DFT results

Sr2Ca2SbBiO [I4mm], +2% uniaxial strain along [001] by PBEsol => lowest optical-branch frequency at the BZ center (negative for an imaginary mode) 61.95 cm-1
ZnSiSe3 [R-3] by SevenNet-l3i5 (machine-learned potential) => lowest optical-branch frequency at the BZ center (negative for an imaginary mode) 42.13 cm-1
Zn3CuRh2 [Cmmm], on the lattice of Rh2AgZn3 by r2SCAN => lowest optical-branch frequency at the BZ center (negative for an imaginary mode) 63.87 cm-1
bixbyite In2O3 [Ia-3], +1.2% biaxial strain in the (001) plane by PBEsol => lowest optical-branch frequency at the BZ center (negative for an imaginary mode) 95.09 cm-1
Cd6SeS3Te2 [C2], +1.2% shear strain between [100] and [010] by Stillinger-Weber (force field) => lowest optical-branch frequency at the BZ center (negative for an imaginary mode) 76.60 cm-1
chalcopyrite AlCuS2 [I-42d], +3% biaxial strain in the (110) plane by PBEsol => lowest optical-branch frequency at the BZ center (negative for an imaginary mode) 79.99 cm-1
GaRhRuHf [F-43m], +1.5% biaxial strain in the (001) plane by PET-OMat-S (machine-learned potential) => lowest optical-branch frequency at the BZ center (negative for an imaginary mode) 156.1 cm-1
Pb2CuNi [P-3m1], on the lattice of NiCuSb2 by HSE06 => lowest optical-branch frequency at the BZ center (negative for an imaginary mode) 101.1 cm-1
CaC2N2Se2 [C2/c] by PBEsol => lowest optical-branch frequency at the BZ center (negative for an imaginary mode) 41.89 cm-1, average high-frequency dielectric constant 4.296, n∞ (orientational average) 2.073
ZnCdSi2As4 [I-4], +1% biaxial strain in the (100) plane by PBE0 => lowest optical-branch frequency at the BZ center (negative for an imaginary mode) 65.39 cm-1
MgCa2N6C6O6 [R-3] by HSE06 => lowest optical-branch frequency at the BZ center (negative for an imaginary mode) 115.0 cm-1
AlIn4N4Sb [R3m] by PET-MAD-S 1.6 (machine-learned potential) => lowest optical-branch frequency at the BZ center (negative for an imaginary mode) 22.81 cm-1